DFT results

[GGA-PBEsol] NbTi3O8 (Pmm2) (remark: doubtful): electronic DOS in a window of about ±0.4 eV centered on the Fermi energy = 0.320 states/eV per atom
[r2SCAN+D3(BJ)] HfZrSe3Te (P3m1), ε_biax = -1.5% in the (0001) plane: atomic volume = 26 Å3/atom
[GGA-PBEsol] CoPd3 (Pm-3m): incompressibility = 205 GPa
[PET-OMat-S (machine-learned potential)] Fe2CoPtNi8 (Amm2), uniaxially strained by -3.6% along [001]: E_strained − E_unstrained = 13.10 meV per atom, uniaxial normal stress (compression negative) = -10.92 GPa
[GGA-PBE] Cd2MgS2Se (P3m1): calculated E_gap = 1.0 eV
[HSE06] BiSb3Se2Te4 (R3m) (remark: doubtful: the gap is so narrow that the bands may be crossed or inverted): calculated lowest direct bandgap = 0.058 eV
[r²SCAN] TiSi2O6 (C222), -0.8% uniaxial strain along [010]: calculated lowest direct bandgap = 4.712 eV
[GGA-PBEsol] cubic GeTe (Fm-3m): mass per unit volume = 6.467 g cm⁻³, average nearest-neighbor distance = 2.951 Å, cell length a = 5.903 Å, Te-site bond length averaged over the 6 nearest neighbours = 2.951 Å; vs experiment: density = 5.97 g/cm³ (NaCl type, solid at the melting point), a = 6.01 Å (β, rock-salt, high-temperature phase, stable above 630-700 K)